Task: estimate the r2SCAN-D4//ωB97X-D3(BJ) result for gaseous Mo(MeCp) (name: (methylcyclopentadienyl)molybdenum).
Answer: electronic energy difference, doublet minus sextet 0.41 eV and electronic energy of the quartet relative to the sextet 0.24 eV